Computed values

Formula; Symmetry; System; Theory; Remark; Result; measured
Rh; Fm-3m; -; DFT-PBEsol; -; "near-Fermi-level density of states (DOS, window half-width ≈ 0.2 eV) 1.263 states/eV per atom; mean magnitude of the group velocity on the Fermi surface 6.238 10⁵ m/s; m.p. 2221 K"; melting point = 1960 °C (ccp)
PdCoSe2; R-3m; -; DFT-PBE; -; "near-Fermi-level density of states (DOS, window half-width ≈ 0.2 eV) 0.890 states/eV per atom; mean magnitude of the group velocity on the Fermi surface 2.448 10⁵ m/s"; -
WC-type HfS; P-6m2; -; DFT (LDA); doubtful; near-Fermi-level density of states (DOS, window half-width ≈ 0.2 eV) 0.074 states/eV per atom; -
WCrN2; P3m1, trigonal; on the lattice of WMoN2; DFT-PBE; -; "near-Fermi-level density of states (DOS, window half-width ≈ 0.2 eV) 0.305 states/eV per atom; mean magnitude of the group velocity on the Fermi surface 3.067 10⁵ m/s; DOS spin polarization near E_F 25.22 %; maximum site-projected spin moment 1.986 Bohr magnetons; polarization-averaged intraband plasma energy 2.799 eV; Drude ħω_p (ab-plane component) 3.289 eV"; -
Sr2TiMoO6; Fm-3m; -; PBEsol+U; -; near-Fermi-level density of states (DOS, window half-width ≈ 0.2 eV) 0.338 states/eV per atom; -
Ag3CuPd2Sn2; Pm, monoclinic; -; DFT-PBEsol; -; near-Fermi-level density of states (DOS, window half-width ≈ 0.2 eV) 0.361 states/eV per atom; -
ZrTiTa2Si2; Amm2; at 12 GPa; SCAN; -; near-Fermi-level density of states (DOS, window half-width ≈ 0.2 eV) 0.726 states/eV per atom; -
TaWGa6; C2/m, monoclinic; -; DFT (r2SCAN); -; near-Fermi-level density of states (DOS, window half-width ≈ 0.2 eV) 0.384 states/eV per atom; -
cubic perovskite BaRuO3; Pm-3m; -; revTPSS; -; "near-Fermi-level density of states (DOS, window half-width ≈ 0.2 eV) 0.362 states/eV per atom; DOS spin polarization near E_F -21.80 %; maximum site-projected spin moment 1.472 Bohr magnetons"; -
Ba2ZrTaO6; P4/mmm, tetragonal; -; r2SCAN+rVV10; -; near-Fermi-level density of states (DOS, window half-width ≈ 0.2 eV) 0.196 states/eV per atom; -
NdZn2Si2; I4/mmm, tetragonal; on the lattice of NdNi2Si2; DFT-PBEsol; -; "near-Fermi-level density of states (DOS, window half-width ≈ 0.2 eV) 1.348 states/eV per atom; DOS spin polarization near E_F 79.23 %; maximum site-projected spin moment 3.095 Bohr magnetons"; -
Mn3Ni3AsP2; P-6, hexagonal; -; DFT (LDA); -; "near-Fermi-level density of states (DOS, window half-width ≈ 0.2 eV) 0.640 states/eV per atom; DOS spin polarization near E_F -63.22 %; maximum site-projected spin moment 2.124 Bohr magnetons"; -
BaPdZnAs2; C2/m, monoclinic; +2.4% biaxial strain in the (001) plane, other dimensions held; DFT-PBE; -; "near-Fermi-level density of states (DOS, window half-width ≈ 0.2 eV) 0.489 states/eV per atom; E_strain 9.119 meV atom⁻¹; mean biaxial stress (tension positive) 2.789 GPa"; -
Ta3Nb2N5; Amm2, orthorhombic; +1% biaxial strain in the (001) plane, other dimensions held; DFT (r2SCAN); -; "near-Fermi-level density of states (DOS, window half-width ≈ 0.2 eV) 0.036 states/eV per atom; E_strain 5.876 meV atom⁻¹; mean biaxial stress (tension positive) 8.478 GPa"; -
Pd3NiGe2Si2; Pm; +2% biaxial strain in the (001) plane, other dimensions held; DFT-PBE; -; "near-Fermi-level density of states (DOS, window half-width ≈ 0.2 eV) 0.266 states/eV per atom; E_strain 10.69 meV atom⁻¹; mean biaxial stress (tension positive) 5.297 GPa"; -
L12 TaCo3; -; at 4.5 GPa; DFT (r2SCAN); -; "near-Fermi-level density of states (DOS, window half-width ≈ 0.2 eV) 0.673 states/eV per atom; mean magnitude of the group velocity on the Fermi surface 3.061 10⁵ m/s"; -